1. tetragonal YInN2 in P4/mmm: WC (remark: doubtful: it includes the strain energy of another functional's geometry) energy relative to the composition-weighted average of YN and InN in their Fm-3m forms 43.13 meV per atom